First-principles data

NiPt$_4$Ca$_2$Ge$_3$ (space group P$\bar{4}$m2, #115), neutral Ge-on-Pt antisite (site 3 of 3), 30 atoms per supercell, pure elements as reference / PBEsol / defect formation energy: 0.84 eV
Pt$_2$YSrP$_2$ (space group P$\bar{3}$m1, #164), neutral Pt-on-Y antisite, 24 atoms per supercell, pure elements as reference / r²SCAN+SOC (remark: doubtful: it includes the strain energy of another functional's geometry) / defect formation energy: 4.99 eV
AlInO$_3$ (space group R3, #146), neutral In vacancy defect (3-fold site), 40 atoms per supercell, pure elements as reference / HSE06 (remark: doubtful: it includes the strain energy of another functional's geometry) / defect formation energy: 7.50 eV
Ba2La2NiTe2O12 (space group R-3), neutral Ni interstitial, 38-atom cell, from the pure elements / r²SCAN+rVV10 (remark: doubtful: it includes the strain energy of another functional's geometry) / defect formation energy: 3.52 eV
PdPt$_2$ (space group I4/mmm, #139), neutral Pd vacancy defect, in the palladium-rich limit, using a cell of 27 atoms / optB88-vdW (remark: doubtful: it includes the strain energy of another functional's geometry) / defect formation energy: 0.87 eV
Mo$_3$W$_2$Ta$_3$P$_8$ (space group Pm, #6), neutral W-on-Ta antisite (site 2 of 3), 32 atoms per supercell, pure elements as reference / HSE06 (remark: doubtful: it includes the strain energy of another functional's geometry) / defect formation energy: 1.32 eV
W$_6$NbTa (space group P4/mmm, #123), neutral Ta-on-Nb antisite, 32 atoms per supercell, pure elements as reference / r2SCAN / defect formation energy: -0.10 eV
Ni$_5$Pt$_2$Fe$_2$Mn (space group C2/m, #12), neutral Pt vacancy defect, 30 atoms per supercell, pure elements as reference / HSE06 (remark: doubtful: it includes the strain energy of another functional's geometry) / defect formation energy: 1.94 eV